Simulation summary

When the (130) surface of B33 TiNi (Cmcm) (no spin) is calculated with r2SCAN meta-GGA, the surface energy γ is 2.32 J/m2.

We ran r2SCAN+rVV10 on a (112)-oriented surface of GeSeS (I212121) and found that its surface energy γ is 0.53 J/m2.

We ran DFT (PBEsol) on a (110)-oriented surface of Hf2AlGe (Amm2) and found that its surface energy γ is 1.77 J/m2.

When the (101) surface of Ti2Fe2Ru2AlSiH (Pmmm) is calculated with r2SCAN meta-GGA, the surface energy γ is 1.98 J/m2.

When the (10-11) surface of CuGe10MoTe8Se4 (P3m1) is calculated with r2SCAN+rVV10, the surface energy γ is 0.42 J/m2.

We ran r2SCAN meta-GGA on a (1-10)-oriented surface of Ag13Zn2 (P-1) and found that its surface energy γ is 0.97 J/m2.

We ran r2SCAN meta-GGA on a (010)-oriented surface of Mg5Ag4Ga2 (Pbam) (remark: perhaps lowered by a distortion) and found that its surface energy γ is 0.85 J/m2.

When a (001)-oriented surface of InSn2Bi (Pmmn) is calculated with r2SCAN+rVV10, the surface energy γ is 0.52 J/m2.

When the (101) surface of Ni4PtB3 (I4/mcm) (no spin) is calculated with r2SCAN meta-GGA, the surface energy γ is 1.58 J/m2.

We ran r2SCAN meta-GGA on a (0001)-oriented surface of Zr3N2Se2 (R-3m) and found that its surface energy γ is 0.05 J/m2.

We ran r2SCAN meta-GGA on the (30-1) surface of Ca7CuZn8O16 (P21) and found that its surface energy γ is 1.07 J/m2.

We ran r2SCAN meta-GGA on a (001)-oriented surface of Hf2CN (I41/amd) and found that its surface energy γ is 1.80 J/m2.

When a (30-1)-oriented surface of Sc3Zr4Ir4Cu3Sn3Sb4 (C2) is calculated with r2SCAN meta-GGA, the surface energy γ is 1.64 J/m2.

We ran r2SCAN+rVV10 on a (210)-oriented surface of alpha′-tetraphosphorus triselenide (Pnma) and found that its surface energy γ is 0.14 J/m2.

We ran r2SCAN+rVV10 on the (102) surface of HgNb7S16 (P2/c) and found that its surface energy γ is 0.32 J/m2.

We ran r2SCAN meta-GGA on a (010)-oriented surface of alpha-PbO2-type tin dioxide and found that its surface energy γ is 1.64 J/m2.

When a (010)-oriented surface of TiMnAl (Imma) is calculated with r2SCAN meta-GGA, the surface energy γ is 1.81 J/m2.

We ran r2SCAN meta-GGA on a (0001)-oriented surface of Pb6Zr15N10 (P-3m1) and found that its surface energy γ is 0.09 J/m2.

We ran r2SCAN meta-GGA on a (101)-oriented surface of Li4Ta3Mo4Re3N16 (Amm2) (remark: may be polar) and found that its surface energy γ is 2.28 J/m2.

We ran r2SCAN meta-GGA on a (01-12)-oriented surface of Ti4ON (P-3m1) and found that its surface energy γ is 1.87 J/m2.

We ran r2SCAN meta-GGA on a (20-1)-oriented surface of Zr2Ni6Rh (C2/m) and found that its surface energy γ is 2.22 J/m2.

When a (101)-oriented surface of Sr2HfO4 (Pbam) is calculated with r2SCAN meta-GGA, the surface energy γ is 0.90 J/m2.

We ran r2SCAN meta-GGA on the (001) surface of Ti3AlSi5 (Cmcm) and found that its surface energy γ is 1.80 J/m2.

We ran r2SCAN meta-GGA on a (001)-oriented surface of Zr2Si3 (Pmma) and found that its surface energy γ is 1.81 J/m2.

When a (001)-oriented surface of Cs2Ti2O5 (cesium dititanate) (C2/m) is calculated with r2SCAN meta-GGA, the surface energy γ is 0.24 J/m2.

When a (311)-oriented surface of Ni3Ga2GeSi3 (Cmce) (no spin) is calculated with r2SCAN meta-GGA (remark: perhaps lowered by a distortion), the surface energy γ is 1.11 J/m2.

When a (010)-oriented surface of InTa2Se4 (Pmm2) is calculated with r2SCAN+rVV10, the surface energy γ is 0.19 J/m2.

We ran r2SCAN+rVV10 on a (001)-oriented surface of Tl2LaCl5 (Pnma) and found that its surface energy γ is 0.30 J/m2.

When a (201)-oriented surface of SnSb3S3Br5 (P1) is calculated with r2SCAN+rVV10, the surface energy γ is 0.21 J/m2.

When a (100)-oriented surface of OsAs4 (P21/c) is calculated with r2SCAN+rVV10 (remark: may be polar), the surface energy γ is 1.14 J/m2.

When a (102)-oriented surface of CdBe3Te4 (I-42m) is calculated with r2SCAN+rVV10, the surface energy γ is 0.47 J/m2.

When a (101)-oriented surface of LaCuSb2 (I4/mmm) is calculated with r2SCAN meta-GGA, the surface energy γ is 0.78 J/m2.